Calculated properties

Calculations on strontium platinum aluminum germanide (Sr₂Pt₄Al₃Ge) (space group P4̄m2, no. 115) with DFT (r2SCAN) yield a N(EF) including spin-orbit coupling of 0.48 per eV per atom.
With DFT (r2SCAN), we obtain for Sc₄FeBi intermetallic (space group C2/c, no. 15) a N(EF) including spin-orbit coupling of 0.56 per eV per atom.
Calculations on strontium copper manganese telluride (SrCuMnTe₃) (space group P2₁/m, no. 11) with r2SCAN+rVV10 yield a N(EF) including spin-orbit coupling of 0.55 per eV per atom.
With DFT (r2SCAN), we obtain for titanium osmium silicide (TiOsSi) (space group Ima2, no. 46) a N(EF) including spin-orbit coupling of 0.30 per eV per atom and a SOC-corrected cohesive energy of 6.53 eV per atom.
With r2SCAN+rVV10, we obtain for Y₆BiAs₃P₂ (space group C2/m, no. 12) a N(EF) including spin-orbit coupling of 0.11 per eV per atom.
Calculations on neptunium zinc phosphide (NpZn₃P₃) (space group P6₃/mmc, no. 194) with DFT (r2SCAN) yield a N(EF) including spin-orbit coupling of 0.08 per eV per atom.
Calculations on HfZr2Fe2Pd2As4 (space group Pm) with DFT (r2SCAN) yield a N(EF) including spin-orbit coupling of 0.18 per eV per atom.
With DFT (r2SCAN), we obtain for NiRh₂Pt₆ intermetallic (space group C2/m, no. 12) a N(EF) including spin-orbit coupling of 1.10 per eV per atom and a SOC-corrected cohesive energy of 5.14 eV per atom.
With DFT (r2SCAN), we obtain for Ca₂PtZn₂ intermetallic (space group C2/m, no. 12) a N(EF) including spin-orbit coupling of 0.54 per eV per atom and a SOC-corrected cohesive energy of 3.05 eV per atom.
Calculations on La₂In₈Sn intermetallic (space group P4/mmm, no. 123) with DFT (r2SCAN) yield a N(EF) including spin-orbit coupling of 0.49 per eV per atom.
Calculations on palladium gold tin antimonide (PdAu₂Sn₂Sb₂) (space group C2/m, no. 12) with DFT (r2SCAN) yield a N(EF) including spin-orbit coupling of 0.43 per eV per atom.
With DFT (r2SCAN), we obtain for ScRhPtSn intermetallic (space group I4̄m2, no. 119) a N(EF) including spin-orbit coupling of 0.25 per eV per atom.
With DFT (r2SCAN), we obtain for Ta3NiRu2 (space group Cmmm) a N(EF) including spin-orbit coupling of 0.55 per eV per atom and a SOC-corrected cohesive energy of 6.86 eV per atom.
With DFT (r2SCAN), we obtain for Mg₂IrSn intermetallic (space group P6₃/mmc, no. 194) a N(EF) including spin-orbit coupling of 0.39 per eV per atom.
Calculations on Ba₆BiTe₂At₃ (space group C2/m, no. 12) with r2SCAN+rVV10 yield a N(EF) including spin-orbit coupling of 0.43 per eV per atom.
With DFT (r2SCAN), we obtain for zirconium niobium gold germanide (ZrNbAu₂Ge₄) (space group P4mm, no. 99) a N(EF) including spin-orbit coupling of 0.25 per eV per atom.
With DFT (r2SCAN), we obtain for BaPt₅Sn₂ intermetallic (space group Immm, no. 71) a N(EF) including spin-orbit coupling of 0.56 per eV per atom.
Calculations on La₃Pd₂Au₉ intermetallic (space group Immm, no. 71) with DFT (r2SCAN) yield a N(EF) including spin-orbit coupling of 0.34 per eV per atom.
Calculations on Mn3Sn (space group Pmmn) with DFT (r2SCAN) yield a N(EF) including spin-orbit coupling of 0.71 per eV per atom.
Calculations on Hf₂Zn₂In intermetallic (space group P4/mbm, no. 127) with DFT (r2SCAN) yield a N(EF) including spin-orbit coupling of 0.32 per eV per atom.
With DFT (r2SCAN), we obtain for La₆IrSn₂ intermetallic (space group P6̄2m, no. 189) a N(EF) including spin-orbit coupling of 1.03 per eV per atom.
With DFT (r2SCAN), we obtain for HfFeNiAl intermetallic (space group F4̄3m, no. 216) a N(EF) including spin-orbit coupling of 0.43 per eV per atom and a SOC-corrected cohesive energy of 5.13 eV per atom.
With DFT (r2SCAN), we obtain for CuAg2Au9 (space group P4/mmm) a N(EF) including spin-orbit coupling of 0.27 per eV per atom.
With DFT (r2SCAN), we obtain for U3Si (space group Pm-3m) a N(EF) including spin-orbit coupling of 1.93 per eV per atom.